[r2SCAN+rVV10] NdAuSb2 (P4/nmm, tetragonal): formation energy from the elements = -0.81 eV/atom
[r2SCAN meta-GGA] PtInSn (F-43m): formation energy from the elements = -0.56 eV/atom
[r2SCAN+rVV10] Mg3Si2O5(OH)4 (P31m): formation energy from the elements = -2.46 eV/atom; vs measured: Mg3Si2O5(OH)4 (clinochrysotile): formation enthalpy -4361.4 kJ/mol
[r2SCAN meta-GGA] HgNb2O6 (Pbcn, orthorhombic): formation energy from the elements = -2.34 eV/atom
[r2SCAN+rVV10] BeB7 (C2/m): formation energy from the elements = -0.09 eV/atom
[r2SCAN meta-GGA] MgPd2Al2 (P-3m1): formation energy from the elements = -0.71 eV/atom
[r2SCAN meta-GGA] YGaGeO5 (Pbam, orthorhombic), NM calculation: formation energy from the elements = -2.62 eV/atom
[r2SCAN+rVV10] LiAuI4 (P21/c, monoclinic): formation energy from the elements = -0.50 eV/atom
[r2SCAN meta-GGA] B11 TiAu (P4/nmm, tetragonal): formation energy from the elements = -0.47 eV/atom
[r2SCAN meta-GGA] Co3InSe4 (C2, monoclinic): formation energy from the elements = -0.36 eV/atom
[r2SCAN+rVV10] selenium(IV) oxide (SeO2) (Pm, monoclinic): formation energy from the elements = -0.71 eV/atom; vs measured: SeO2 (tetragonal, P42/mbc): formation enthalpy -225.4 kJ/mol (298.15 K)
[r2SCAN meta-GGA] CaCu4MgO8 (I-4): formation energy from the elements = -1.39 eV/atom
[DFT (PBE)] VCrGeC (P63mc, hexagonal): formation energy from the elements = -0.28 eV/atom
[r2SCAN meta-GGA] Y5Mo2O12 (C2/m): formation energy from the elements = -3.32 eV/atom
[r2SCAN meta-GGA] wurtzite-stannite Cu2CdSiS4: formation energy from the elements = -0.64 eV/atom
[r2SCAN+rVV10] YAsTe (P4/nmm): formation energy from the elements = -1.34 eV/atom
[optB86b-vdW] SrBiO2Br (I4mm, tetragonal): formation energy from the elements = -2.04 eV/atom
[r2SCAN+rVV10] ThNTe (P4/nmm, tetragonal): formation energy from the elements = -1.60 eV/atom
[DFT (PBE)] Ta3B2C2 (Immm, orthorhombic): formation energy from the elements = -0.12 eV/atom
[r2SCAN+U] LiNi2MnO4 (P1): formation energy from the elements = -1.70 eV/atom
[DFT (PBE)] AgHgF7 (C2/c, monoclinic): formation energy from the elements = -0.97 eV/atom
[DFT (PBE)] silver chromium thiophosphate (AgCrP2S6) (P2/c, monoclinic): formation energy from the elements = -0.36 eV/atom
[r2SCAN meta-GGA] CsAgAlF6 (C2/c, monoclinic): formation energy from the elements = -2.89 eV/atom
[r2SCAN meta-GGA] YbZrF6 (Fm-3m, cubic): formation energy from the elements = -4.04 eV/atom